Calculated properties

According to r²SCAN+rVV10, C<sub>4</sub>H<sub>10</sub>Bi [P2<sub>1</sub>/c] has a dE_g/dP of -69.1 meV/GPa, a calculated V(dE_g/dV) of 0.67 eV, a calculated hydrostatic deformation potential of the lowest direct gap (dE/d ln V) of 0.67 eV and a hydrostatic bulk modulus of 9.7 GPa.
At the r²SCAN+U level, NaFeW<sub>2</sub>O<sub>8</sub> (sodium iron double tungstate) [P2/c] shows a dE_g/dP of 3.2 meV/GPa, a calculated V(dE_g/dV) of -0.32 eV, a calculated hydrostatic deformation potential of the lowest direct gap (dE/d ln V) of -0.29 eV, a logarithmic volume derivative of the magnetic moment of 0.05 and a hydrostatic bulk modulus of 97.2 GPa.
According to r²SCAN+rVV10, CsGdHgSe<sub>3</sub> [Cmcm] has a dE_g/dP of 28.7 meV/GPa, a calculated V(dE_g/dV) of -0.75 eV, a calculated hydrostatic deformation potential of the lowest direct gap (dE/d ln V) of -0.75 eV, a logarithmic volume derivative of the magnetic moment of 0.01 and a hydrostatic bulk modulus of 26.2 GPa.
At the r²SCAN+rVV10 level, Cs2SrThSe4 [P2/m] shows a dE_g/dP of -38.1 meV/GPa, a calculated V(dE_g/dV) of 1.30 eV, a calculated hydrostatic deformation potential of the lowest direct gap (dE/d ln V) of 1.68 eV and a hydrostatic bulk modulus of 34.1 GPa.
At the r²SCAN+U level, MnO<sub>6</sub>Sr<sub>2</sub>W [C2/m] shows a dE_g/dP of -50.1 meV/GPa, a calculated V(dE_g/dV) of 6.97 eV, a calculated hydrostatic deformation potential of the lowest direct gap (dE/d ln V) of 7.04 eV, a logarithmic volume derivative of the magnetic moment of 0.11 and a hydrostatic bulk modulus of 139 GPa.
According to r²SCAN+U, CoNiO<sub>6</sub>Y<sub>2</sub> [R-3] has a dE_g/dP of -2.2 meV/GPa, a calculated V(dE_g/dV) of 0.39 eV, a calculated hydrostatic deformation potential of the lowest direct gap (dE/d ln V) of 0.14 eV, a logarithmic volume derivative of the magnetic moment of 0.52 and a hydrostatic bulk modulus of 178 GPa.
At the r²SCAN+rVV10 level, GeInS<sub>3</sub> [P-31m] shows a dE_g/dP of -54.4 meV/GPa, a calculated V(dE_g/dV) of 1.47 eV, a calculated hydrostatic deformation potential of the lowest direct gap (dE/d ln V) of -0.99 eV and a hydrostatic bulk modulus of 26.9 GPa.
According to r²SCAN, FGeLaMg [P4/nmm] has a dE_g/dP of -11.2 meV/GPa, a calculated V(dE_g/dV) of 0.84 eV, a calculated hydrostatic deformation potential of the lowest direct gap (dE/d ln V) of 0.84 eV and a hydrostatic bulk modulus of 74.9 GPa.
According to r²SCAN, F<sub>7</sub>SnTl [P2<sub>1</sub>/c] has a dE_g/dP of 128 meV/GPa, a calculated V(dE_g/dV) of -6.05 eV and a hydrostatic bulk modulus of 47.4 GPa.
At the r²SCAN level, O<sub>6</sub>PtY<sub>2</sub>Zn [P2<sub>1</sub>/c] shows a dE_g/dP of 14.5 meV/GPa, a calculated V(dE_g/dV) of -2.65 eV, a calculated hydrostatic deformation potential of the lowest direct gap (dE/d ln V) of -2.88 eV and a hydrostatic bulk modulus of 183 GPa.
According to r²SCAN+rVV10, As<sub>2</sub>AuRb<sub>5</sub> [P6<sub>3</sub>/mmc] has a dE_g/dP of 108 meV/GPa, a calculated V(dE_g/dV) of -1.96 eV, a calculated hydrostatic deformation potential of the lowest direct gap (dE/d ln V) of -2.63 eV and a hydrostatic bulk modulus of 18.2 GPa.
At the r²SCAN level, C<sub>3</sub>FeNO<sub>4</sub>Tl [P2<sub>1</sub>3] shows a dE_g/dP of -78.2 meV/GPa, a calculated V(dE_g/dV) of 0.93 eV, a calculated hydrostatic deformation potential of the lowest direct gap (dE/d ln V) of 0.87 eV and a hydrostatic bulk modulus of 11.9 GPa.
At the r²SCAN+rVV10 level, C12H12Br2CdN4O6 [Fdd2] shows a dE_g/dP of -61.4 meV/GPa, a calculated V(dE_g/dV) of 0.87 eV, a calculated hydrostatic deformation potential of the lowest direct gap (dE/d ln V) of 0.87 eV and a hydrostatic bulk modulus of 14.1 GPa.
According to r²SCAN+U, Al<sub>3</sub>CrO<sub>6</sub> [R3] has a dE_g/dP of 11.8 meV/GPa, a calculated V(dE_g/dV) of -2.95 eV, a calculated hydrostatic deformation potential of the lowest direct gap (dE/d ln V) of -3.03 eV, a logarithmic volume derivative of the magnetic moment of 0.14 and a hydrostatic bulk modulus of 250 GPa.
At the r²SCAN level, Zn2SnF6 [P-31m] shows a dE_g/dP of -59.4 meV/GPa, a calculated V(dE_g/dV) of 4.39 eV, a calculated hydrostatic deformation potential of the lowest direct gap (dE/d ln V) of 3.84 eV and a hydrostatic bulk modulus of 73.9 GPa.
Measurements on As2O5 (P212121) find a bulk modulus of 78.1 GPa. At the r²SCAN level, As2O5 [P41212] shows a dE_g/dP of 82.9 meV/GPa, a calculated V(dE_g/dV) of -9.11 eV, a calculated hydrostatic deformation potential of the lowest direct gap (dE/d ln V) of -9.11 eV and a hydrostatic bulk modulus of 110 GPa.
At the r²SCAN level, Ba<sub>7</sub>Cu<sub>3</sub>H<sub>17</sub> [P31c] shows a dE_g/dP of -14.5 meV/GPa, a calculated V(dE_g/dV) of 0.46 eV, a calculated hydrostatic deformation potential of the lowest direct gap (dE/d ln V) of 0.13 eV and a hydrostatic bulk modulus of 32.0 GPa.
According to r²SCAN+rVV10, SrCaSe2 [R-3m] has a dE_g/dP of -45.2 meV/GPa, a calculated V(dE_g/dV) of 2.26 eV, a calculated hydrostatic deformation potential of the lowest direct gap (dE/d ln V) of 1.64 eV and a hydrostatic bulk modulus of 50.0 GPa.
According to r²SCAN+U, Co<sub>3</sub>(BO<sub>3</sub>)(PO<sub>4</sub>) (cobalt borate phosphate) [Cm] has a dE_g/dP of -21.3 meV/GPa, a calculated V(dE_g/dV) of 2.30 eV, a calculated hydrostatic deformation potential of the lowest direct gap (dE/d ln V) of 2.23 eV, a logarithmic volume derivative of the magnetic moment of 0.05 and a hydrostatic bulk modulus of 108 GPa.
According to r²SCAN, BiCuS<sub>3</sub> [Pnma] has a dE_g/dP of -29.7 meV/GPa, a calculated V(dE_g/dV) of 1.16 eV, a calculated hydrostatic deformation potential of the lowest direct gap (dE/d ln V) of -0.22 eV and a hydrostatic bulk modulus of 39.0 GPa.
According to r²SCAN, LaOS [Cmce] has a dE_g/dP of 7.4 meV/GPa, a calculated V(dE_g/dV) of -0.69 eV, a calculated hydrostatic deformation potential of the lowest direct gap (dE/d ln V) of -1.16 eV and a hydrostatic bulk modulus of 92.5 GPa.
According to r²SCAN, O<sub>8</sub>P<sub>2</sub>SiSr [C2/m] has a dE_g/dP of 66.1 meV/GPa, a calculated V(dE_g/dV) of -5.48 eV, a calculated hydrostatic deformation potential of the lowest direct gap (dE/d ln V) of -6.15 eV and a hydrostatic bulk modulus of 83.0 GPa.
According to r²SCAN+U, AsMoO<sub>6</sub>Sr [P312] has a dE_g/dP of -1.5 meV/GPa, a calculated V(dE_g/dV) of 0.14 eV, a calculated hydrostatic deformation potential of the lowest direct gap (dE/d ln V) of -0.08 eV, a logarithmic volume derivative of the magnetic moment of 0.15 and a hydrostatic bulk modulus of 94.9 GPa.
According to r²SCAN+rVV10, Au2TiTe3 [C2/m] has a dE_g/dP of -32.2 meV/GPa, a calculated V(dE_g/dV) of 1.58 eV, a calculated hydrostatic deformation potential of the lowest direct gap (dE/d ln V) of 0.67 eV and a hydrostatic bulk modulus of 49.2 GPa.
According to r²SCAN, Al<sub>2</sub>S<sub>5</sub>Zn<sub>2</sub> [P2<sub>1</sub>] has a dE_g/dP of 60.0 meV/GPa, a calculated V(dE_g/dV) of -2.82 eV, a calculated hydrostatic deformation potential of the lowest direct gap (dE/d ln V) of -2.82 eV and a hydrostatic bulk modulus of 47.0 GPa.
At the r²SCAN+rVV10 level, C<sub>18</sub>H<sub>42</sub>N<sub>4</sub>O<sub>4</sub> [P-1] shows a dE_g/dP of 4.2 meV/GPa, a calculated V(dE_g/dV) of -0.06 eV, a calculated hydrostatic deformation potential of the lowest direct gap (dE/d ln V) of -0.06 eV and a hydrostatic bulk modulus of 13.5 GPa.